1. Mg2Mn3O8 in P63mc, (10-10) surface: r²SCAN+U E_ads(OH) 0.80 eV